WC predicts that AgAl₃In₂Se₈ (space group P4̄) has an enthalpy of mixing ΔH_mix from the P4̄2m end members AgIn₅Se₈ and AgAl₅Se₈ of -0.861 meV atom⁻¹.